crystal & case & theory & remark & result \\
\hline
perovskite (PbTiO$_3$)_8 containing 2 substitutional Zr at Ti positions & single quasirandom supercell with P4mm symmetry at zero stress & r2SCAN+rVV10 & not checked against measurements; functionals give different forms of the perovskite cell & ECN of Zr 5.6; maximum Zr displacement from the ideal position 0.31 angstrom; ⟨Ti–X⟩ bond length 1.904 angstrom; smallest nearest-neighbor distance around Ti 1.753 angstrom; ECN of Ti 4.6; maximum Ti displacement from the ideal position 0.37 angstrom \\
tetragonal (P42/nmc) ZrO$_2$ with N on 1.56% and H on 1.56% of the anion sites & supercell of Zr$_{32}$O$_{62}$NH, σ$_{ij}$ = 0 for all components & r2SCAN+rVV10 & - & effective coordination number (ECN) of Zr 6.7; mean interatomic distance from Zr to its bonded neighbors 2.156 angstrom; effective coordination number (ECN) of O 3.4; mean interatomic distance from O to its bonded neighbors 2.157 angstrom; effective coordination number (ECN) of H 2.6; mean interatomic distance from H to its bonded neighbors 2.135 angstrom \\